First-principles data

RbScS2 (R-3m) by derived from G0W0 with the Bethe-Salpeter equation (from r²SCAN) -> calculated distance of the optical gap E_opt from 4.4 eV 1.38 eV
CoTc2O8 (C2/c) by DFT-r2SCAN -> formation enthalpy -1.45 eV atom⁻¹
Rb3Mn2O4 (C2) by r²SCAN+rVV10 -> formation enthalpy -1.76 eV atom⁻¹
Tl2MnCrCl6 (I4/mmm) by r²SCAN+rVV10 -> volume 24.4 Å³/atom
RbMn3O6 (Cm) by DFT-r2SCAN -> formation enthalpy -2.08 eV atom⁻¹
LaMn3Ni2 (P6/mmm) by DFT-r2SCAN -> highest magnetic moment on any atom 3.73 μB, magnetization 0.00 T, magnitude of the spin polarisation P at the Fermi energy 0.0 %, energetic preference for ferromagnetism over the lowest-lying alternative ordering -53 meV per magnetic atom
zavaritskite (bismuth oxyfluoride) by r²SCAN+rVV10 -> elastic shear modulus 35 GPa, E 94 GPa
Sm2ZrN3 (C2/m) by DFT-PBE -> B0 178 GPa
ordered Sc2Ga0.5Al0.5 (P-6m2) by DFT-PBE -> density ρ 3.65 g/cm³, decomposition energy (negative if stable) 3 meV atom⁻¹, cohesion energy 4.17 eV atom⁻¹, DOS at the Fermi level 1.37 per eV per atom
K2NaNbO4 (P21/m) by DFT-r2SCAN -> formation enthalpy -2.39 eV atom⁻¹
BaCu2SiS4 (I222) by DFT-HSE06 -> calculated electronic band gap 2.08 eV
MnV3O(OH)10·H2O (Pc) by r²SCAN+U+rVV10 -> volume 7.8 Å³/atom
LiMn4GaSe6 (P6_3) by DFT-HSE06 -> net magnetization 0.00 μ_B/atom
Cs2NiPdF6 (P4/mmm), element: Pd by PBEsol+U+V -> average U value from linear response theory 6.01 eV, mean linear-response V (metal–ligand) 1.39 eV, d-state share of the valence band edge calculated with PBEsol+U+V 25 %
MnGa2 (C2/m) by r²SCAN+rVV10 -> net magnetization 0.00 μ_B/atom
Na3VS4 (I-43m) by DFT-r2SCAN -> formation enthalpy -1.21 eV atom⁻¹